{"compound": "breaking of the silicon–germanium bond of Si(OSiH3)3-GeH3, a cluster mimicking SiGe covered by its native oxide, by the HF2⁻ ion in water", "system": "3 extra explicit H2O, [etchant] = 1 M, associative pathway", "method": "LC-ωPBE-D3(BJ)/SMD//B3LYP-D4", "remark": "this method missed its lab check", "Gibbs free energy change from the separated reactants to the product complex at 25 °C [kJ/mol]": -80.3}
{"compound": "gas-phase reaction CF2CCHC(CF2)OH → CF2CCHC(CF2)O + H", "method": "a collision-limit estimate on r2SCAN-D4//PBE0-D3(BJ) with Lindemann falloff", "remark": "not checked against measurements", "lg(k_upper / s⁻¹) at 300 °C, 100 Pa of N2": -12.4}
{"compound": "silicon–sulfur neutral-atom pair in isolation", "system": "collision: head-on, energy: CM frame, electronic state: lowest found", "method": "scalar-relativistic MP2", "remark": "not checked against measurements", "r_min at 1 eV [Å]": 1.462, "r_min at 3 eV [Å]": 1.422, "r_min at 10 eV [Å]": 1.320, "r_min at 30 eV [Å]": 1.151, "r_min at 100 eV [Å]": 0.874, "r_min at 300 eV [Å]": 0.624}
{"compound": "the reaction CCHCHCHC(C)CHC* → CCHC(C)CHCCHC* + H* on Ru(10-11)", "method": "r2SCAN+rVV10//rev-vdW-DF2", "remark": "not checked against measurements", "reaction energy relative to isolated adsorbed species, without coadsorbate interactions [eV]": -0.49}
{"compound": "an isolated pair of neutral Nb and Hf atoms", "system": "lowest electronic state found, relative to the separate atoms", "method": "scalar-relativistic LDA", "remark": "not checked against measurements; lacks spin-orbit coupling, which matters here", "E_int at R = 1.8 Å [eV]": -2.169, "E_int at R = 2 Å [eV]": -4.507, "E_int at R = 2.2 Å [eV]": -4.851}
{"compound": "uncovered (111) face of copper", "system": "N atom (bonded to 2 C) of intact adsorbed 1,2,4-triazole, adsorbed at a surface density of 1.14 × 10¹⁴ per cm²", "method": "r2SCAN ΔSCF on r2SCAN+rVV10 geometries", "remark": "not checked against measurements", "initial-state part of the N 1s shift (relative to N bonded to 2 C in gaseous triazole, after adding the adsorbate-free surface's work function) [eV]": 1.34}
{"compound": "HfZrO4", "space_group": "Pc", "system": "Mn on Hf's site, net spin 4 μB at charge -1 and 5 μB at charge -2", "method": "r2SCAN", "remark": "the host also self-traps holes; from an extrapolated curve; such barriers missed their lab check, and real ones can be far lower", "ΔE_b for hole capture, q = -2 (classical, from potential energy curves along the configuration coordinate) [eV]": 0.38}
{"compound": "Σ49 (9-14)[11-2] symmetric tilt grain boundary in bcc Ta", "method": "r2SCAN", "remark": "not checked against measurements", "work of cohesion of the perfect crystal across the grain-boundary planes [J m⁻²]": 5.61}
{"compound": "gaseous Pt(PF3)4", "system": "10 Pa in 100 Pa N2", "method": "unimolecular rate theory on PBE0-D3(BJ)", "remark": "the same calculation in ωB97M-V missed its lab check on main-group rates", "log10(k_max / s⁻¹) for total one-step unimolecular decomposition at 100 °C, with k_max an upper bound": 4.2, "log10(k_max / s⁻¹) for total one-step unimolecular decomposition at 200 °C, with k_max an upper bound": 6.1, "log10(k_max / s⁻¹) for total one-step unimolecular decomposition at 300 °C, with k_max an upper bound": 6.6, "log10(k_max / s⁻¹) for total one-step unimolecular decomposition at 400 °C, with k_max an upper bound": 6.7}
{"compound": "low-cristobalite SiO2 (101) facet terminated by single silanols at 4.9/nm²", "system": "C atom (in C6H18HfN3; bonded to 3 H and N; one of 2 alike) of the adsorbed product of the step O-Hf(NEtMe)3* + NH3 → O-Hf(NH2)(NEtMe)2* + HNEtMe (earlier: Hf(NEtMe)4 binds at O-H and loses NEtMe as HNEtMe), adsorbed at a surface density of 0.61 × 10¹⁴ per cm²", "method": "r2SCAN+rVV10", "remark": "the product may have lower forms", "distance from C to its nearest bonded H neighbour [Å]": 1.09, "largest bond length d(C–H) [Å]": 1.10, "d(C–N) [Å]": 1.45, "height above the topmost non-hydrogen atom of the adsorbate-free surface [Å]": 3.9}
{"compound": "rubidium–gold neutral-atom pair in isolation", "system": "lowest-energy electronic state found", "method": "scalar-relativistic r2SCAN", "highest occupied orbital eigenvalue ε_H at 0.8 Å [eV]": -2.68, "highest occupied orbital eigenvalue ε_H at 0.9 Å [eV]": -3.04, "highest occupied orbital eigenvalue ε_H at 1 Å [eV]": -3.20, "highest occupied orbital eigenvalue ε_H at 1.1 Å [eV]": -3.27, "highest occupied orbital eigenvalue ε_H at 1.2 Å [eV]": -3.28, "highest occupied orbital eigenvalue ε_H at 1.3 Å [eV]": -3.27}
{"compound": "gas-phase addition of H2 to MoO2F2 to form MoH(O)(OH)F2", "method": "CCSD(T)//ωB97X-D3(BJ)", "remark": "not checked against measurements", "enthalpy of reaction at 298 K [kJ/mol]": 64.6}
{"compound": "zinc-blende GaP", "space_group": "F-43m", "system": "interstitial Co", "method": "r2SCAN with HSE06 band edges", "remark": "a lower state may be missing; such peaks were too low in GaN", "luminescence band maximum for radiative capture of a hole by the defect with charge 0 [eV]": 1.01}
{"compound": "amorphous In-Zn mixed oxide with a molar In-to-Zn ratio of 1:2", "system": "O vacancy (charge +1; the missing O was bonded to 4 In; nearest metals In at 1.9 Å, In at 2.0 Å, In at 2.5 Å, Zn at 2.9 Å and In at 3.0 Å)", "method": "r2SCAN", "remark": "not checked against measurements; a learned potential made the glass; it may ionize in a larger cell; this form is never the stable one in HSE06", "rms EPR linewidth ΔB_rms (whole pattern, In, Ga and H hyperfine structure) [mT]": 275.3, "second-moment width √M_2 of the full In, Ga and H ESR hyperfine envelope omitting the nucleus with the largest share of M_2 [mT]": 72.7, "effective fraction of the ~160-atom cell over which the spin is delocalised (participation ratio)": 0.067}
{"compound": "the reaction Ti(CH3CH(CH2)CH3)(CH3)Cl2* → Ti(CH3)Cl2* + CH3CH(CH2)CH3* on Al-terminated γ-TiAl(110)", "method": "optB88-vdW//rev-vdW-DF2", "remark": "the same calculation in rev-vdW-DF2 missed its lab check; the saddle has no imaginary mode on a rigid slab", "activation energy (E_a) relative to the adsorbed reactant state [eV]": 0.64}
{"compound": "c-elemental silicon", "system": "interstitial Y, charge +2, spin 1/2, about C3v symmetry, nucleus: Si with 4 Si at 2.34 to 2.36 Å, 4.58 Å from the atom with the most spin, mean of 3 alike", "method": "HSE06", "remark": "rough, as it's sensitive to the k-mesh; the isotropic part lacks core polarization", "²⁹Si isotropic hyperfine coupling constant [MHz]": -11.4, "²⁹Si anisotropic hyperfine parameter b (with A∥ = a + 2b) [MHz]": -0.32}
{"compound": "reaction of adsorbed cyclo[CCCH2CH2CHCHCH2CH] with adsorbed O to adsorbed cyclo[CCCH2CH2CCHCH2CH] and OH on Rh(211)", "method": "harmonic transition-state theory on r2SCAN+rVV10//rev-vdW-DF2", "remark": "the same calculation in rev-vdW-DF2 missed its lab check on barriers; the slab's lower magnetic state isn't used", "log10 of the forward rate constant in s⁻¹ at 200 °C, per site at unit coverages": -3.8, "log10 of the forward rate constant in s⁻¹ at 300 °C, per site at unit coverages": -0.8, "log10 of the forward rate constant in s⁻¹ at 400 °C, per site at unit coverages": 1.3, "log10 of the reverse rate constant in s⁻¹ at 300 °C, per site at unit coverages": -0.3}
{"compound": "uncovered (110) face of molybdenum", "system": "C atom (bonded to H and 2 C, and to Mo of the surface; C-C 1.43 to 1.46 Å, C-surface Mo 2.25 Å; one of 2 alike) of intact adsorbed benzotriazole, adsorbed at a surface density of 0.89 × 10¹⁴ per cm²", "method": "r2SCAN on r2SCAN+rVV10 geometries", "ground-state Bader charge of C [e]": -0.14, "Bader charge on C in the core-hole state, including the charge of the hole [e]": -1.28, "ΔN_Bader of the adsorbate (core-hole state minus ground state, overestimates charge transfer)": 0.86, "initial-state C 1s CLS range over like atoms (max − min) [eV]": 0.19}
{"compound": "TiN(001)/m-HfO2(010)/TiN(001) stack with 3.7 extra O atoms per nm²", "system": "Hf atom (bonded to 5 O at 1.99 to 2.19 Å and 1 F at 2.02 Å; bonded to the added F; 3.6 Å into the monoclinic HfO2(010) from the electrode's outer plane) at interstitial F (2.6 Å into the monoclinic HfO2(010) from the electrode's outer plane) in a stack", "method": "r2SCAN", "remark": "one small model of the interface; includes a wider rearrangement of the stack", "ground-state Bader charge of Hf [e]": 2.68, "occupancy gain of the atom carrying the core hole (states within about ±1 eV of E_F)": 0.24}
{"compound": "F⁻ formation from gas-phase WF3Cl⁻ by neutral loss of WF2Cl", "method": "ωB97M-V//ωB97X-D3(BJ)", "remark": "not checked against measurements", "dissociation energy D_0 [eV]": 4.23}
{"compound": "ruthenium monoaluminide", "space_group": "Pm-3m", "system": "under [100] uniaxial compressive stress", "method": "r2SCAN", "remark": "the structure may change to another form before the highest stress; past the first instability in r2SCAN", "separation r(Ru–Ru) of the neighboring atoms pulled apart most under compression to 30% strain [Å]": 3.561}
{"compound": "amorphous In-Ga-Zn-O (In:Ga:Zn = 1:4:1)", "system": "O atom (bonded to 2 In and 1 Ga at 1.87 to 2.15 Å), non-defective cell, melt-quench realization 1", "method": "HSE06 on r2SCAN geometries", "remark": "such values missed their lab check; a learned potential made the glass", "nuclear quadrupole coupling constant C_Q of ¹⁷O [MHz]": 4.48}
{"compound": "amorphous Al2O3 with 7.2 F per nm²", "system": "C atom (bonded to 3 H and C) of intact adsorbed EtOH, coverage 0.90 per nm²", "method": "PBEsol ΔSCF on r2SCAN+rVV10 geometries", "remark": "its lab check passed, but had no case like this; one small patch, and a learned potential made the glass; the surface is metastable, as it has a lower form", "carbon 1s ionisation energy referred to the adsorbate-free surface's vacuum level after calibration against a single measured line [eV]": 291.53}
{"compound": "the gas-phase ion-pair formation e⁻ + WF5(NCO) → WF4(NCO)⁺ + F⁻ + e⁻", "method": "r2SCAN-D4//ωB97X-D3(BJ)", "remark": "not checked against measurements", "thermochemical threshold E_th(0 K) [eV]": 10.01}